{"formula": "Mo interstitial in a-Al2SiO5", "case": "for q = 0, averaged over cells with only the lowest-energy site of each counted", "xc": "r²SCAN", "remark": "this method missed its lab check; a learned potential made the glass", "shortest Mo–X distance (X = any atom) [Å]": 2.00}